CaCuO2 (P4/mmm), +2% biaxial strain in the (100) plane / PET-OMat-S (machine-learned potential) / total energy per atom referenced to zero strain 5.806 meV/atom / average in-plane normal stress (+ tensile, − compressive) 3.650 GPa
wurtzite ZnO (P63mc), -2.4% biaxial strain in the (0001) plane / PET-MAD-S 1.6 (machine-learned potential) / total energy per atom referenced to zero strain 9.695 meV/atom / average in-plane normal stress (+ tensile, − compressive) -5.507 GPa